Simulation summary

| compound | symmetry | case | functional | density of states within about 0.4 eV of the Fermi level [states/eV per atom] |
|---|---|---|---|---|
| Zn2Cd4PtPd | Pmm2 | neutral Pd_Zn defect (next to 8 Cd, 2 Pt and 2 Zn), 32-atom cell | r2SCAN+rVV10 | 0.325 |